First-principles data

According to HSE06, a Mg atom occupying a Cu lattice site in theta-Al2Cu (space group I4/mcm) (6.25% Mg) (remark: doubtful: the k-mesh, or the interpolation on it, may be too coarse) has an electronic density of states near the Fermi level (within about 0.4 eV) of 0.286 states/eV per atom.
At the HSE06 level, AsCuS4Sn (space group Imma) shows a calculated width of the largest electronic gap close to E_F of 0.673 eV and a calculated energy of the lowest unoccupied state relative to the highest occupied state of 0.673 eV.
At the AM05 level, SrLa2Cu3Ag3 (space group P-62m) (remark: doubtful: it includes the strain energy of another functional's geometry) shows a ΔE_f of -0.13 eV per atom.
According to PBEsol, Hf substituting for Nb (7-fold site) in Nb3B4 (space group C2/m) (1 in 15) has an electronic density of states near the Fermi level (within about 0.4 eV) of 0.283 states/eV per atom.
According to PBEsol, the (100) surface of Mo2RuTe4 (space group P-1) (13.8 Å film) has a CBM depth below vacuum of 4.35 eV.
According to r2SCAN, a neutral Ga-site vacancy (site 4 of 7) in As6Ga7P (space group Cm) (42-atom cell, from the pure elements) (remark: doubtful) has an energy of formation of 3.67 eV.
At the PBEsol level, As substituting for Ge in Sc10Ge3Te3 (space group P31m) (1 in 9) shows a substitution energy E_sub of -0.63 eV.
At the HSE06 level, La2Pd4Pt2Ga (space group C2/m) shows an electronic density of states near the Fermi level (within about 0.4 eV) of 0.280 states/eV per atom.
According to PET-OMat-S (machine-learned potential), As2AuCs5 (space group R-3m) has a lowest Γ-point phonon frequency excluding acoustic modes (imaginary reported as negative) of 27.49 1/cm.
According to vdW-DF-cx, the (010) surface of Ti3Nb (space group Amm2) (6.3 Å film) has an electronic density of states near the Fermi level (within about 0.2 eV) of 1.759 states/eV per atom.
According to AM05, a W atom occupying a Cr lattice site in Cr2MnO8Sr (space group P-3) (1 in 6) (remark: not the ground state; doubtful: it includes the strain energy of another functional's geometry) has a substitution energy E_sub of -0.95 eV.
According to r2SCAN, a neutral Al-site vacancy (next to 6 Al, 2 Co, 2 Ir and 4 Ni) in Al3CoIrNi (space group Amm2) (24-atom cell) has an average outward relaxation of the first-neighbor shell around the defect of -0.016 angstrom and a greatest distance moved by any host atom of 0.042 angstrom.